Simulation summary

At the r2SCAN+U+rVV10 level, NiReAsO7 [P-3] shows an incompressibility of 71 GPa.